{"compound": "ScIn2AlN4", "system": "(010)-oriented slab, ~8 Å thick, indexed on the ordered crystal's axes, outermost N replaced by Sb", "method": "GGA-PBE", "ionization potential [eV]": 5.34}
{"compound": "Bi2Sb2S3Te2Se", "space_group": "Cm", "system": "nanosheet, 1L nanosheet", "method": "HSE06@PBE", "remark": "doubtful", "ionization potential [eV]": 5.35}
{"compound": "Ga5PAs4", "space_group": "R3m", "system": "(11-20) facet, 6.0 Å thick", "method": "LAK", "ionization potential [eV]": 5.33}
{"compound": "AlGa5Se6", "system": "nanosheet", "method": "PBE0@PBE", "remark": "doubtful", "ionization potential [eV]": 6.61}
{"compound": "TiGeO4", "space_group": "Cmmm", "system": "(010) surface, 9.6 Å film", "method": "GGA-PBEsol", "ionization potential [eV]": 7.47}
{"compound": "YSc2InAlN5", "space_group": "Imm2", "system": "(010) facet, 4.6 Å thick", "method": "r²SCAN", "ionization potential [eV]": 3.85}
{"compound": "Bi4TeS5", "system": "sheet", "method": "HSE", "ionization potential [eV]": 6.74}
{"compound": "NaLiNb2Br12", "space_group": "Pc", "system": "nanosheet, 1L nanosheet", "method": "PBE+D3(BJ)", "ionization potential [eV]": 6.69}